Simulation summary

Within harmonic transition-state theory on RPBE//rev-vdW-DF2, cyclo[CCHCHCHCH](ads) + O(ads) → cyclo[CCCHCHCH](ads) + OH(ads) on Ir(100) is found to have a base-10 logarithm of the per-site forward rate constant in s⁻¹ at 200 °C and unit coverages of 2.0, a base-10 logarithm of the per-site forward rate constant in s⁻¹ at 300 °C and unit coverages of 3.9, a base-10 logarithm of the per-site forward rate constant in s⁻¹ at 400 °C and unit coverages of 5.2 and a 300 °C reverse rate constant per site at unit coverages, log10(k/s⁻¹) of 2.6.